Task: estimate the RPBE ΔSCF on r2SCAN+rVV10 geometries result for a surface Co atom (bonded to 9 Co, and to Mo of the adsorbate; 0.1 Å below the adsorbate-free surface's top heavy atom) beside the adsorbed product of the step MoO2Cl* → MoO2* + Cl* (earlier: MoO2Cl2 dissociates at its bond to Cl) on bare Co(0001) (coverage 1.19 per nm²) (remark: its lab check passed, but had no case like this; its calibration, in a metal, may not carry over; the product may have lower forms; about the mean of a spin-split line).
Answer: Co 2p3/2 core-electron binding energy (CEBE) from EF on a scale anchored to one measured line 778.40 eV